First-principles data

trigonal CSe2 (P-3m1) | LDA | D(E) averaged from about 0.2 eV below to about 0.2 eV above EF: 0.543 states/eV per atom | mean Fermi speed: 6.454 10⁵ m/s | energy relative to the Cmce phase: 457.4 meV atom⁻¹